First-principles data

r²SCAN+rVV10 run on shorted Hf0.5Zr0.5O2-based FeCAP (Pca21 phase, (001) orientation) with CoSi2(001) electrodes terminated by silicon, 4 cation planes thick, ordered alloy, fluorite-type CoSi2 strained to fit the film, abrupt single-domain model, polarization counted from cubic fluorite, at the interface that the polarization points away from (remark: not checked against measurements; the electrode is strained by up to 5.1%) finished: areal density of Hf(film)–Si(electrode) contacts = 11.4 per nm², shortest Hf(film)–Si(electrode) distance = 3.20 Å, average Hf(film)–Si(electrode) bond length = 3.31 Å